Computed values

rhombohedral BaBiO$_3$ (#148), [0001]–[11-20] shear strain: +1.2%
functional: DFT-HSE06
τ: 0.375 GPa

Sr$_2$VGeO$_6$ (#225), [001]–[110] shear strain: +0.75%
functional: DFT-r2SCAN
remark: doubtful
τ: 0.094 GPa

LiNb$_{13}$O$_{33}$ (#12), [100]–[010] shear strain: +1.5%
functional: DFT-r2SCAN
τ: 0.268 GPa